Computed values

crystal  space group  case  method  result
rhombohedral MoTe$_{3}$O$_{9}$  R-3  -  r²SCAN+rVV10  volumetric mass density 5.69 g/cm^3; energy relative to the most stable decomposition products 14 meV/atom; crystal binding energy relative to isolated atoms 4.41 eV/atom
AgNiCoO4  P2/c  -  HSE06  300 K lattice thermal conductivity (LTC) along a from the Peierls–Boltzmann equation using HSE06 20.64 W/m-K; lattice thermal conductivity along the b axis at 300 K from the Boltzmann transport equation with HSE06 55.25 W/m-K; κ$_{L}$ along c at 300 K (HSE06, phonon BTE) 63.67 W/m-K; phonon mean free path at which the normalized cumulative κ$_{L}$ reaches 0.5 (BTE with HSE06, T = 300 K) 52.2 nm; mean phonon thermal conductivity κ$_{ph}$ at 300 K for isotopically pure material (Boltzmann transport, HSE06) 47.93 W/m-K; 4-phonon scattering normalised by total scattering for heat-transporting modes at 300 K (phonon Boltzmann equation, HSE06 hybrid DFT) 9.0 %
orthorhombic CeTiN$_{2}$  Pnma  wavelength: 5000, thickness: 10  r²SCAN  colour coordinate b* 0.0; CIELAB chroma 4; planar-surface α$_{s}$ 55 %; T$_{vis}$ (daylight, 10 nm thick film) 47 %; width of the photon-energy range with indefinite permittivity 0.00 eV; polarised reflectance contrast ΔR at 5000 nm 5 points
tetragonal NbCuGa$_{2}$  P4/mmm  -  r²SCAN  B$_{0}$ 152 GPa
hexagonal KMo$_{3}$S$_{3}$  P6$_{3}$/m  -  r²SCAN  formation enthalpy -0.95 eV/atom
ZrTiIr4Zn2  P4/mmm  -  r²SCAN  modulus of rigidity (G) 104 GPa; E 271 GPa
ScHfN2  P-3m1  no spin  r²SCAN  volumetric mass density 9.09 g/cm^3; crystal binding energy relative to isolated atoms 7.06 eV/atom; electronic density of states at the Fermi level N(E$_{F}$) 0.218 per eV per atom
rhombohedral V$_{2}$CrMnSi  R3m  -  r²SCAN  modulus of rigidity (G) 112 GPa; E 262 GPa